{"compound": "monoclinic GeSc2Te4", "space_group": "C2/m", "system": "evaluated at temperature T = 300 K", "method": "r2SCAN+rVV10", "intragranular κ_lat along the a axis (grain size 100 nm) [W m⁻¹ K⁻¹]": 0.88, "intragrain lattice thermal conductivity along b for a grain size of 100 nm [W m⁻¹ K⁻¹]": 1.2, "c-axis lattice thermal conductivity of a single 100 nm grain [W m⁻¹ K⁻¹]": 0.87}
{"compound": "HfV2F8", "space_group": "C2/m", "system": "at 300 K", "method": "r2SCAN+U", "intragranular κ_lat along the a axis (grain size 100 nm) [W m⁻¹ K⁻¹]": 2.6, "intragrain lattice thermal conductivity along b for a grain size of 100 nm [W m⁻¹ K⁻¹]": 4.5, "c-axis lattice thermal conductivity of a single 100 nm grain [W m⁻¹ K⁻¹]": 4.0}
{"compound": "BaCu(TeO3)2", "space_group": "C2/c", "system": "at 300 K", "method": "r2SCAN", "intragranular κ_lat along the a axis (grain size 100 nm) [W m⁻¹ K⁻¹]": 1.1, "intragrain lattice thermal conductivity along b for a grain size of 100 nm [W m⁻¹ K⁻¹]": 1.9, "c-axis lattice thermal conductivity of a single 100 nm grain [W m⁻¹ K⁻¹]": 1.5}
{"compound": "triclinic B2BaGeSe6", "space_group": "P1", "system": "evaluated at temperature T = 600 K", "method": "r2SCAN", "intragranular κ_lat along the a axis (grain size 100 nm) [W m⁻¹ K⁻¹]": 0.90, "intragrain lattice thermal conductivity along b for a grain size of 100 nm [W m⁻¹ K⁻¹]": 0.77, "c-axis lattice thermal conductivity of a single 100 nm grain [W m⁻¹ K⁻¹]": 0.75}
{"compound": "ScGeSbO6", "space_group": "P42nm", "system": "at 300 K", "method": "r2SCAN", "intragranular κ_lat along the a axis (grain size 100 nm) [W m⁻¹ K⁻¹]": 11, "intragrain lattice thermal conductivity along b for a grain size of 100 nm [W m⁻¹ K⁻¹]": 11, "c-axis lattice thermal conductivity of a single 100 nm grain [W m⁻¹ K⁻¹]": 11}
{"compound": "tetragonal Al4BaF4O16Sr11", "space_group": "P422", "system": "evaluated at temperature T = 300 K", "method": "r2SCAN", "intragranular κ_lat along the a axis (grain size 100 nm) [W m⁻¹ K⁻¹]": 1.6, "intragrain lattice thermal conductivity along b for a grain size of 100 nm [W m⁻¹ K⁻¹]": 1.6, "c-axis lattice thermal conductivity of a single 100 nm grain [W m⁻¹ K⁻¹]": 1.3}
{"compound": "α-hafnium(IV) fluoride", "system": "evaluated at temperature T = 600 K", "method": "r2SCAN", "intragranular κ_lat along the a axis (grain size 100 nm) [W m⁻¹ K⁻¹]": 2.4, "intragrain lattice thermal conductivity along b for a grain size of 100 nm [W m⁻¹ K⁻¹]": 2.4, "c-axis lattice thermal conductivity of a single 100 nm grain [W m⁻¹ K⁻¹]": 3.4}
{"compound": "orthorhombic PSbSnZn", "space_group": "I2_12_12_1", "system": "evaluated at temperature T = 300 K", "method": "r2SCAN+rVV10", "intragranular κ_lat along the a axis (grain size 100 nm) [W m⁻¹ K⁻¹]": 5.7, "intragrain lattice thermal conductivity along b for a grain size of 100 nm [W m⁻¹ K⁻¹]": 6.1, "c-axis lattice thermal conductivity of a single 100 nm grain [W m⁻¹ K⁻¹]": 4.2}
{"compound": "Li2SnF6", "space_group": "P42/mnm", "system": "at 300 K", "method": "r2SCAN", "intragranular κ_lat along the a axis (grain size 100 nm) [W m⁻¹ K⁻¹]": 2.6, "intragrain lattice thermal conductivity along b for a grain size of 100 nm [W m⁻¹ K⁻¹]": 2.6, "c-axis lattice thermal conductivity of a single 100 nm grain [W m⁻¹ K⁻¹]": 1.7}
{"compound": "Sr2Mn(BO3)2", "space_group": "C2/m", "system": "at 300 K", "method": "r2SCAN+U", "intragranular κ_lat along the a axis (grain size 100 nm) [W m⁻¹ K⁻¹]": 2.6, "intragrain lattice thermal conductivity along b for a grain size of 100 nm [W m⁻¹ K⁻¹]": 2.5, "c-axis lattice thermal conductivity of a single 100 nm grain [W m⁻¹ K⁻¹]": 2.3}
{"compound": "rhombohedral BiIn2NiO6", "space_group": "R3", "system": "evaluated at temperature T = 300 K", "method": "r2SCAN+U", "remark": "metallic, and in good metals electrons carry most of the heat; the lattice part leaves out scattering by electrons, so may be too high", "intragranular κ_lat along the a axis (grain size 100 nm) [W m⁻¹ K⁻¹]": 2.5, "intragrain lattice thermal conductivity along b for a grain size of 100 nm [W m⁻¹ K⁻¹]": 2.5, "c-axis lattice thermal conductivity of a single 100 nm grain [W m⁻¹ K⁻¹]": 2.3}
{"compound": "monoclinic MnSe4Te", "space_group": "C2/m", "system": "evaluated at temperature T = 600 K", "method": "r2SCAN+rVV10", "remark": "metallic, and in good metals electrons carry most of the heat; the lattice part leaves out scattering by electrons, so may be too high", "intragranular κ_lat along the a axis (grain size 100 nm) [W m⁻¹ K⁻¹]": 0.85, "intragrain lattice thermal conductivity along b for a grain size of 100 nm [W m⁻¹ K⁻¹]": 3.2, "c-axis lattice thermal conductivity of a single 100 nm grain [W m⁻¹ K⁻¹]": 2.5}
{"compound": "monoclinic OS2Tb2", "space_group": "P2_1/c", "system": "evaluated at temperature T = 600 K", "method": "r2SCAN", "intragranular κ_lat along the a axis (grain size 100 nm) [W m⁻¹ K⁻¹]": 1.4, "intragrain lattice thermal conductivity along b for a grain size of 100 nm [W m⁻¹ K⁻¹]": 1.8, "c-axis lattice thermal conductivity of a single 100 nm grain [W m⁻¹ K⁻¹]": 1.6}
{"compound": "MgS", "space_group": "P63mc", "system": "at 600 K", "method": "r2SCAN", "intragranular κ_lat along the a axis (grain size 100 nm) [W m⁻¹ K⁻¹]": 9.6, "intragrain lattice thermal conductivity along b for a grain size of 100 nm [W m⁻¹ K⁻¹]": 9.6, "c-axis lattice thermal conductivity of a single 100 nm grain [W m⁻¹ K⁻¹]": 6.8}
{"compound": "CaFe2O4-type BaHo2O4", "system": "evaluated at temperature T = 300 K", "method": "r2SCAN", "intragranular κ_lat along the a axis (grain size 100 nm) [W m⁻¹ K⁻¹]": 2.9, "intragrain lattice thermal conductivity along b for a grain size of 100 nm [W m⁻¹ K⁻¹]": 7.1, "c-axis lattice thermal conductivity of a single 100 nm grain [W m⁻¹ K⁻¹]": 2.5}
{"compound": "tetragonal O4PtV", "space_group": "I4_1md", "system": "evaluated at temperature T = 600 K", "method": "r2SCAN", "intragranular κ_lat along the a axis (grain size 100 nm) [W m⁻¹ K⁻¹]": 5.8, "intragrain lattice thermal conductivity along b for a grain size of 100 nm [W m⁻¹ K⁻¹]": 5.8, "c-axis lattice thermal conductivity of a single 100 nm grain [W m⁻¹ K⁻¹]": 7.9}
{"compound": "trigonal Br4I3Nb3Se", "space_group": "P3m1", "system": "evaluated at temperature T = 300 K", "method": "r2SCAN+rVV10", "intragranular κ_lat along the a axis (grain size 100 nm) [W m⁻¹ K⁻¹]": 2.5, "intragrain lattice thermal conductivity along b for a grain size of 100 nm [W m⁻¹ K⁻¹]": 2.5, "c-axis lattice thermal conductivity of a single 100 nm grain [W m⁻¹ K⁻¹]": 0.54}
{"compound": "trigonal As2O6Tl", "space_group": "P-31m", "system": "evaluated at temperature T = 300 K", "method": "r2SCAN", "intragranular κ_lat along the a axis (grain size 100 nm) [W m⁻¹ K⁻¹]": 6.9, "intragrain lattice thermal conductivity along b for a grain size of 100 nm [W m⁻¹ K⁻¹]": 6.9, "c-axis lattice thermal conductivity of a single 100 nm grain [W m⁻¹ K⁻¹]": 0.56}
{"compound": "barium tungsten oxide-II", "system": "evaluated at temperature T = 600 K", "method": "r2SCAN", "intragranular κ_lat along the a axis (grain size 100 nm) [W m⁻¹ K⁻¹]": 0.91, "intragrain lattice thermal conductivity along b for a grain size of 100 nm [W m⁻¹ K⁻¹]": 1.0, "c-axis lattice thermal conductivity of a single 100 nm grain [W m⁻¹ K⁻¹]": 0.73}
{"compound": "rhombohedral Se4Sn3", "space_group": "R-3m", "system": "evaluated at temperature T = 300 K", "method": "r2SCAN+rVV10", "remark": "metallic, and in good metals electrons carry most of the heat; the lattice part leaves out scattering by electrons, so may be too high", "intragranular κ_lat along the a axis (grain size 100 nm) [W m⁻¹ K⁻¹]": 2.0, "intragrain lattice thermal conductivity along b for a grain size of 100 nm [W m⁻¹ K⁻¹]": 2.0, "c-axis lattice thermal conductivity of a single 100 nm grain [W m⁻¹ K⁻¹]": 0.32}
{"compound": "orthorhombic O7SbScY2", "space_group": "Imma", "system": "evaluated at temperature T = 300 K", "method": "r2SCAN", "intragranular κ_lat along the a axis (grain size 100 nm) [W m⁻¹ K⁻¹]": 2.1, "intragrain lattice thermal conductivity along b for a grain size of 100 nm [W m⁻¹ K⁻¹]": 2.2, "c-axis lattice thermal conductivity of a single 100 nm grain [W m⁻¹ K⁻¹]": 1.9}
{"compound": "tetragonal Ca3N2OZn", "space_group": "P4/mmm", "system": "evaluated at temperature T = 300 K", "method": "r2SCAN", "intragranular κ_lat along the a axis (grain size 100 nm) [W m⁻¹ K⁻¹]": 6.0, "intragrain lattice thermal conductivity along b for a grain size of 100 nm [W m⁻¹ K⁻¹]": 6.0, "c-axis lattice thermal conductivity of a single 100 nm grain [W m⁻¹ K⁻¹]": 6.3}
{"compound": "trigonal NiO6RuSb", "space_group": "P-31c", "system": "evaluated at temperature T = 300 K", "method": "r2SCAN+U", "intragranular κ_lat along the a axis (grain size 100 nm) [W m⁻¹ K⁻¹]": 7.2, "intragrain lattice thermal conductivity along b for a grain size of 100 nm [W m⁻¹ K⁻¹]": 7.2, "c-axis lattice thermal conductivity of a single 100 nm grain [W m⁻¹ K⁻¹]": 4.7}
{"compound": "monoclinic Cl5La2", "space_group": "P2_1/m", "system": "evaluated at temperature T = 600 K", "method": "r2SCAN+rVV10", "intragranular κ_lat along the a axis (grain size 100 nm) [W m⁻¹ K⁻¹]": 0.75, "intragrain lattice thermal conductivity along b for a grain size of 100 nm [W m⁻¹ K⁻¹]": 1.5, "c-axis lattice thermal conductivity of a single 100 nm grain [W m⁻¹ K⁻¹]": 0.94}